Calculations on Ca₄Bi₂O (I4/mmm) (+1% uniaxial strain along [100]) with PET-MAD-S 1.6 (machine-learned potential) yield a total energy per atom referenced to zero strain of 0.645 meV atom⁻¹ and a σ_uniaxial (tensile > 0) of 0.807 GPa. With SevenNet-l3i5 (machine-learned potential), we obtain for Mo₂Cr₂C₃ (C2/m) (+1.5% uniaxial strain along [010], other dimensions held) a total energy per atom referenced to zero strain of 1.920 meV atom⁻¹ and a σ_uniaxial (tensile > 0) of 3.741 GPa. With PET-OMat-S (machine-learned potential), we obtain for Ni₇Mg (Fm-3m) (-1% biaxial strain in the (001) plane) a total energy per atom referenced to zero strain of 1.457 meV atom⁻¹ and an average of the two in-plane principal stresses (tension taken as positive) of -2.121 GPa. With PET-OMAD-S (machine-learned potential), we obtain for ZrW₂TiC₄ (C2/m) (+2.4% biaxial strain in the (001) plane, other dimensions held) a total energy per atom referenced to zero strain of 25.53 meV atom⁻¹ and an average of the two in-plane principal stresses (tension taken as positive) of 15.08 GPa.